According to PBEsol, KRbLaYTe3S [Pm] has a bulk modulus of 29 GPa.
According to PBEsol, ScRh2PtB (scandium rhodium platinum boride) [P4/mmm] has a bulk modulus of 218 GPa.
At the r2SCAN level, Gd3RbK2S6 (gadolinium rubidium potassium sulfide) [C2/m] shows a bulk modulus of 45 GPa.
At the PET-OMat-S (machine-learned potential) level, the Sr-Mg-Pt-Ga compound SrMgPt2Ga4 [Amm2] shows a bulk modulus of 63 GPa.
At the SevenNet-0 (machine-learned potential) level, TiTaNbIr [F-43m] shows a bulk modulus of 238 GPa.
According to PBEsol, MgZrCu [P4/nmm] has a bulk modulus of 72 GPa.
At the MACE-MPA-0 (machine-learned potential) level, the Zr-V-W compound ZrV4W [F-43m] shows a bulk modulus of 194 GPa.
At the PET-OMAD-S+D3(BJ) (machine-learned potential) level, In3AlGa2P5Bi [Cm] shows a bulk modulus of 68 GPa.
According to PBEsol, Li2SrSe2 (lithium strontium selenide) [P-3m1] has a bulk modulus of 40 GPa.
According to HISS, TiPd2Sb [P4/mmm] has a bulk modulus of 165 GPa.
According to MACE-MPA-0 (machine-learned potential), the W-Mn-Co-Ga compound W2Mn3CoGa2 [I4mm] has a bulk modulus of 155 GPa.
At the PBEsol level, Mg3PI3 [Pm] shows a bulk modulus of 19 GPa.
At the PBEsol level, HfTiN2O [I4mm] shows a bulk modulus of 168 GPa.
At the PBEsol level, ordered Sc0.5In0.25Ga0.25N [Cmmm] shows a bulk modulus of 196 GPa.
At the PBEsol level, Ga2Al2In3P7 (gallium aluminum indium phosphide) [Imm2] shows a bulk modulus of 77 GPa.
According to PET-OMat-S (machine-learned potential), W3B2 (tungsten boride) [P4/mbm] has a bulk modulus of 320 GPa.
According to rVV10, ordered PtSSe0.5Te0.5 [P3m1] has a bulk modulus of 50 GPa.
According to LDA, YAgGe2S4 [P2/m] has a bulk modulus of 81 GPa.
At the SevenNet-l3i5 (machine-learned potential) level, YLaAl2O6 (yttrium lanthanum aluminum oxide) [R-3] shows a bulk modulus of 130 GPa.
According to PBEsol, the Ti-W compound TiW [P4/nmm] has a bulk modulus of 187 GPa.
At the PET-OMat-S (machine-learned potential) level, the Ba-Hg compound Ba4Hg [I4/m] shows a bulk modulus of 11 GPa.
According to EAM (force field), the Co-Ni compound CoNi7 [Cmmm] has a bulk modulus of 180 GPa.
According to PBEsol, lithium metal (Li) [Fm-3m] has a bulk modulus of 14 GPa. Measurements on Li (bcc, Im-3m) find a bulk modulus of 11.402 GPa (298 K, annealed).
At the rVV10 level, SnC2N2Te2 [P-1] shows a bulk modulus of 16 GPa.
At the PET-OMAD-S (machine-learned potential) level, MoAlSi (molybdenum aluminum silicide) [Fdd2] shows a bulk modulus of 172 GPa.
According to PET-OMAD-S (machine-learned potential), Al3PAs2 [P3m1] has a bulk modulus of 72 GPa.
According to MACE-MPA-0 (machine-learned potential), Lu2Mn3NiSi4 [C222] has a bulk modulus of 118 GPa.
At the LDA level, Sr2PBr [I41/amd] shows a bulk modulus of 39 GPa.
According to PBEsol, CsLaTeSe [R3m] has a bulk modulus of 30 GPa.
At the PBEsol level, B1 potassium bromide shows a bulk modulus of 16 GPa. Measurements on it find a bulk modulus of 14.8 GPa (rocksalt, 293 K).
At the SevenNet-0 (machine-learned potential) level, CaSbO2Cl [P21/m] shows a bulk modulus of 42 GPa.
At the PET-OMat-S (machine-learned potential) level, Ag2CdSnS2Se2 [C2] shows a bulk modulus of 46 GPa.